Calculated properties

r²SCAN run on orthorhombic Bi3HfPbPt4Y3 in I222, no. 23 finished: magnetic moment = 0.00 Bohr magnetons per atom
r²SCAN with independent particles and HSE06's gap, at long wavelengths run on monoclinic copper tungsten oxide Cu10W8O29 in C2/m, no. 12, gap: HSE06, wavelength: 589, thickness: 500 finished: zero-frequency IPA refractive index n(0) = 2.41, long-wavelength birefringence in the independent-particle approximation = 0.145
r²SCAN+U run on monoclinic barium copper iron oxide BaCuFeO3 in P2/c, no. 13 finished: largest atomic magnetic moment = 3.87 μ_B, magnetic polarization J = 0.00 T, energy change from FM to the most stable non-FM ordering = -72.3 meV per magnetic atom
r²SCAN run on monoclinic palladium ruthenium molybdenum oxide PdRuMoO6 in Pc, no. 7 finished: magnetic moment = 0.02 Bohr magnetons per atom
r²SCAN+rVV10 run on rhombohedral gallium tin sulfide GaSn3S7 in R-3, no. 148 finished: energy per unit area required to peel a layer from the bulk = 17.7 meV Å⁻², isolated-layer ionization energy IE (work function if metallic) = 5.58 eV, areal magnetization of an isolated monolayer = 0 μB per nm², calculated difference between the minimum direct gap and the fundamental band gap of the freestanding monolayer = 0.24 eV, calculated E_g(monolayer) − E_g(bulk) = 0.25 eV
r²SCAN run on Ti3Fe4Ge in P4/mmm finished: volume per atom = 12.3 Å³ per atom
r²SCAN run on trigonal magnesium aluminum oxide MgAl3O in P3m1, no. 156 finished: calculated electronic band gap = 0.00 eV
r²SCAN run on hexagonal cesium carbide Cs2C2 in P-62m, no. 189 finished: volume per atom = 31.9 Å³ per atom
r²SCAN run on hexagonal barium lanthanum nickel arsenide Ba2La2NiAs4 in P-6m2, no. 187 finished: magnetic moment = 0.18 Bohr magnetons per atom
r²SCAN run on tetragonal Cr6Ru intermetallic in I4/mmm, no. 139 finished: ρ_calc = 7.57 g/cm³, E_compound − E_competing phases = 70 meV/atom, cohesive energy E_c = 3.82 eV atom⁻¹, D(E_F) = 0.51 per eV per atom
r²SCAN run on hexagonal indium hafnium nitride InHf3N5 in P63/mmc, no. 194 finished: ρ_calc = 9.49 g/cm³, E_compound − E_competing phases = 145 meV/atom, cohesive energy E_c = 6.38 eV atom⁻¹
r²SCAN run on hexagonal manganese copper germanide Mn3Cu3Ge2 in P-6m2, no. 187 finished: bulk modulus K = 96 GPa
r²SCAN run on trigonal HfPt3In5 intermetallic in P3m1, no. 156 finished: E_compound − E_competing phases = 7 meV/atom, D(E_F) = 0.41 per eV per atom
r²SCAN run on B20 CoSi, (100)-oriented surface, no spin finished: workfunction = 4.56 eV [experimental value: CoSi (P213): work function = 4.87 eV (polycrystal)]
r²SCAN+U run on orthorhombic cobalt platinum gallium oxide CoPtGa2O6 in Pbcn, no. 60 finished: ΔH_f = -1.56 eV atom⁻¹
r²SCAN+rVV10 run on trigonal magnesium rhodium antimonide Mg3Rh2Sb4 in P-3m1, no. 164 finished: magnetic moment = 0.00 Bohr magnetons per atom
r²SCAN+rVV10 run on monoclinic GeIr2O7 in P2/m, no. 10 finished: largest atomic magnetic moment = 0.39 μ_B, magnetic polarization J = 0.00 T, absolute DOS spin polarization at E_F = 0.00 %, energy change from FM to the most stable non-FM ordering = -22 meV per magnetic atom
r²SCAN run on orthorhombic B3LuO6 in Pca21, no. 29 finished: ρ_calc = 6.01 g/cm³, E_compound − E_competing phases = 52 meV/atom, cohesive energy E_c = 6.86 eV atom⁻¹
r²SCAN+U run on Cu2GeO4 in P4/nmm finished: ΔH_f = -1.20 eV atom⁻¹
r²SCAN+U run on trigonal FeO6PdTe in P312, no. 149 finished: bulk modulus K = 141 GPa
HSE run on trigonal scandium zirconium sulfide Sc6Zr2S9 in P-31m, no. 162 finished: calculated electronic band gap = 0.00 eV
r²SCAN+rVV10 run on monoclinic cobalt hafnium sulfide CoHfS3 in P21/m, no. 11 finished: largest atomic magnetic moment = 2.18 μ_B, magnetic polarization J = 0.00 T, energy change from FM to the most stable non-FM ordering = -131 meV per magnetic atom
r²SCAN run on hexagonal FeRu intermetallic in P-6m2, no. 187 finished: rigidity modulus = 105 GPa, E = 271 GPa
PBEsol+DMFT at 600 K with J = 0.85 eV and a fixed double counting run on TiMnFeGa in F-43m, j: 0.85, double counting: fixed, bands: pbesol, kelvin: 600 finished: magnetic-ion character at the poorer band edge in DMFT, set to 0 if gapless or if a wide band determines the gap = 0.00 %